| formula | space group | method | calculated band gap [eV] |
|---|---|---|---|
| Na2PbI4 | Cmmm | DD-RSH-CAM | 4.42 |